Simulation summary

When the reaction Si-H + HF → Si-F + H2 of one molecule with one Si-H bond in hydrogenated silicon nitride glass (SiN:H, H atomic fraction 20%) represented by Si44N62H26 (one typical 1.47 Å bond, first coordination shell of the target Si: 1 × H at 1.47 Å and 3 × N at 1.72, 1.75, 1.85 Å, leaving H 1-fold coordinated by Si) is calculated with PBE0-D3(BJ) on r2SCAN+rVV10 geometries (remark: the glass is a bond-switching model), the computed Γ-point band gap of the cell before the molecule is introduced is 5.73 eV, the computed supercell band gap at Γ with the unreacted molecule nearby is 5.78 eV, the computed transition-state band gap at Γ is 5.65 eV and the computed Γ-point electronic gap of the cell in the reaction's final state is 5.73 eV. When the reaction B-C + H2O → B-OH + H-C of one molecule with one B-C bond in amorphous SiBCN with 8 at.% H (Si28B24N54C8H10 model) (for a single 1.59 Å bond selected for its low transition-state energy, attacked B coordinated by 2 N and 1 C, leaving C by 3 B and 1 Si at 99°, 116° and 126° to that bond) is calculated with PBE0-D3(BJ) on r2SCAN+rVV10 geometries (remark: the glass is a bond-switching model; this glass's gap and easiest reactions may be those of defects), the computed Γ-point band gap of the cell before the molecule is introduced is 4.09 eV, the computed supercell band gap at Γ with the unreacted molecule nearby is 4.56 eV, the computed transition-state band gap at Γ is 4.12 eV and the computed Γ-point electronic gap of the cell in the reaction's final state is 4.05 eV.